When the point defect Sn$_{\mathrm{In}}$ in tetragonal In$_2$CuLiSe$_4$ (I$\bar{4}$2m, #121) (1 in every 8 substituted) is calculated with rev-vdW-DF2 (remark: doubtful: it includes the strain energy of another functional's geometry), the substitution energy E$_{sub}$ is 0.9 eV. When the point defect Mn$_{\mathrm{Cd}}$ in chalcopyrite CdGeAs$_2$ (I$\bar{4}$2d, #122) (1 in every 8 substituted) is calculated with DFT (PBEsol) (remark: doubtful), the substitution energy E$_{sub}$ is 0.7 eV. We ran DFT (r2SCAN) on the point defect Ta$_{\mathrm{Nb}}$ (site 1 of 2) in orthorhombic Mo$_4$Nb$_3$Ti (Pmmm, #47) (1 in every 12 substituted) and found that its substitution energy E$_{sub}$ is -0.1 eV. We ran DFT-LDA on the point defect F$_{\mathrm{N}}$ in cubic Cu$_3$N (Pm$\bar{3}$m, #221) (1 in every 8 substituted) (remark: doubtful: it includes the strain energy of another functional's geometry) and found that its substitution energy E$_{sub}$ is -1.4 eV. We ran MACE-MPA-0 (machine-learned potential) on the point defect As$_{\mathrm{Se}}$ (next to 2 Bi, 3 In and 1 La) in monoclinic BiIn$_2$LaSe$_4$ (P2/m, #10) (1 in every 16 substituted) and found that its substitution energy E$_{sub}$ is 1.1 eV. When the point defect Ga$_{\mathrm{Sn}}$ (site 3 of 3) in triclinic Sn$_2$CuAu (P$\bar{1}$, #2) (1 in every 12 substituted) is calculated with vdW-DF-cx (remark: doubtful: it includes the strain energy of another functional's geometry), the substitution energy E$_{sub}$ is 0.1 eV. When the point defect N$_{\mathrm{O}}$ in orthorhombic LiH$_2$OCl (Pmma, #51) (1 in every 8 substituted) is calculated with SevenNet-l3i5 (machine-learned potential), the substitution energy E$_{sub}$ is 4.2 eV. When the point defect Nb$_{\mathrm{Ti}}$ (6-fold site) in cubic CoTi$_2$ (Fd$\bar{3}$m, #227) (1 in every 16 substituted) is calculated with OFR2 (remark: doubtful: it includes the strain energy of another functional's geometry), the substitution energy E$_{sub}$ is 0.5 eV. When the point defect Si$_{\mathrm{Al}}$ in A15 AlMo$_3$ (Pm$\bar{3}$n, #223) (1 in every 8 substituted) is calculated with hybrid DFT (HSE06) (remark: doubtful: it includes the strain energy of another functional's geometry), the substitution energy E$_{sub}$ is -0.4 eV. When the point defect Ge$_{\mathrm{Cu}}$ in rhombohedral CuScO$_2$ (1 in every 7 substituted) is calculated with DFT (r2SCAN), the substitution energy E$_{sub}$ is 1.4 eV. When the point defect Au$_{\mathrm{Ir}}$ in trigonal Ir$_2$RuSi$_2$ (P$\bar{3}$m1, #164) (1 in every 12 substituted) is calculated with optB88-vdW (remark: doubtful: it includes the strain energy of another functional's geometry), the substitution energy E$_{sub}$ is 0.7 eV. We ran DFT (PBEsol) on the point defect Ru$_{\mathrm{Sn}}$ in perovskite SnBaO$_3$ (1 in every 8 substituted) and found that its substitution energy E$_{sub}$ is 2.9 eV. We ran PET-OMAD-S (machine-learned potential) on the point defect Li$_{\mathrm{Pd}}$ in trigonal Ag$_2$PdY$_3$ (P$\bar{3}$m1, #164) (1 in every 6 substituted) and found that its substitution energy E$_{sub}$ is 1.7 eV. When the point defect In$_{\mathrm{Mo}}$ in trigonal MoNbSi$_2$C$_4$ (P3m1, #156) (1 in every 4 substituted) is calculated with DFT (r2SCAN), the substitution energy E$_{sub}$ is 0.6 eV. When the point defect P$_{\mathrm{C}}$ (next to 3 Ti and 3 W) in rhombohedral Ti$_2$WZr$_2$C$_5$ (R3m, #160) (1 in every 20 substituted) is calculated with r2SCAN+D3(BJ), the substitution energy E$_{sub}$ is 0.1 eV. When the point defect Ti$_{\mathrm{Sc}}$ in cubic CoSc (Pm$\bar{3}$m, #221) (1 in every 16 substituted) is calculated with SCAN+rVV10 (remark: doubtful: it includes the strain energy of another functional's geometry), the substitution energy E$_{sub}$ is -0.4 eV. We ran vdW-DF-cx on the point defect Cd$_{\mathrm{Sc}}$ (site 2 of 2) in triclinic BiSc$_2$SbTe$_6$ (P1, #1) (1 in every 6 substituted) (remark: doubtful: it includes the strain energy of another functional's geometry) and found that its substitution energy E$_{sub}$ is 3.0 eV. When the point defect Ag$_{\mathrm{Ru}}$ in trigonal CuNiRu (P3m1, #156) (1 in every 9 substituted) is calculated with rev-vdW-DF2 (remark: doubtful: it includes the strain energy of another functional's geometry), the substitution energy E$_{sub}$ is 0.7 eV. We ran SevenNet-l3i5 (machine-learned potential) on S substituting for O (site 1 of 2) in CaZn2TeO6 (R3) (1 in 24) and found that its substitution energy E$_{sub}$ is 2.5 eV. When Au substituting for Pb in PbO2 (Pnma) (1 in 8) is calculated with DFT-LDA (remark: doubtful: it includes the strain energy of another functional's geometry), the substitution energy E$_{sub}$ is 3.8 eV. We ran DFT-LDA on the point defect Bi$_{\mathrm{Sn}}$ in orthorhombic SnSi$_5$C$_6$ (Pmm2, #25) (1 in every 6 substituted) (remark: doubtful: it includes the strain energy of another functional's geometry) and found that its substitution energy E$_{sub}$ is 2.6 eV. We ran hybrid DFT (HSE06) on Br substituting for O (site 3 of 4) in CaAl2O4 (P21/m) (1 in 16) and found that its substitution energy E$_{sub}$ is 7.7 eV. When the point defect In$_{\mathrm{Sn}}$ in cubic SnCoRhTi (F$\bar{4}$3m, #216) (1 in every 8 substituted) is calculated with r2SCAN+rVV10 (remark: not the ground state), the substitution energy E$_{sub}$ is 0.2 eV. When the point defect Nb$_{\mathrm{Ta}}$ in orthorhombic TaTi$_2$Si$_6$ (C222, #21) (1 in every 4 substituted) is calculated with DFT (PBEsol), the substitution energy E$_{sub}$ is -0.2 eV. We ran DFT (PBEsol) on the point defect Cd$_{\mathrm{Bi}}$ in tetragonal zircon VBiO$_4$ (I4$_1$/amd, #141) (1 in every 6 substituted) and found that its substitution energy E$_{sub}$ is 2.6 eV. We ran DFT (r2SCAN) on the point defect Te$_{\mathrm{Cl}}$ in monoclinic RbGeF$_2$Cl (P2$_1$/m, #11) (1 in every 6 substituted) and found that its substitution energy E$_{sub}$ is 3.0 eV. We ran hybrid DFT (HSE06) on the point defect Ga$_{\mathrm{Si}}$ in cubic Pd$_2$Si (Fm$\bar{3}$m, #225) (1 in every 8 substituted) (remark: doubtful: it includes the strain energy of another functional's geometry) and found that its substitution energy E$_{sub}$ is -0.1 eV. When the point defect O$_{\mathrm{N}}$ in rhombohedral ordered Hf$_{0.5}$Ti$_{0.5}$N (R$\bar{3}$m, #166) (1 in every 14 substituted) is calculated with DFT (r2SCAN), the substitution energy E$_{sub}$ is -1.4 eV. We ran DFT-LDA on Ga substituting for Li in ilmenite-type LiNbO3 (R-3) (1 in 8) (remark: doubtful: it includes the strain energy of another functional's geometry) and found that its substitution energy E$_{sub}$ is 3.7 eV. When the point defect Pb$_{\mathrm{Pd}}$ in orthorhombic Pd$_2$Ta (Immm, #71) (1 in every 18 substituted) is calculated with hybrid DFT (HSE06), the substitution energy E$_{sub}$ is 1.6 eV. We ran vdW-DF3-opt2 on the point defect W$_{\mathrm{Nb}}$ in tetragonal Ir$_2$Nb$_2$Mg (P4/mbm, #127) (1 in every 12 substituted) (remark: doubtful: it includes the strain energy of another functional's geometry) and found that its substitution energy E$_{sub}$ is 0.9 eV. We ran PET-OMat-S+D3(BJ) (machine-learned potential) on the point defect Se$_{\mathrm{Cu}}$ in stannite ZnCu$_2$SiTe$_4$ (1 in every 10 substituted) and found that its substitution energy E$_{sub}$ is 1.3 eV.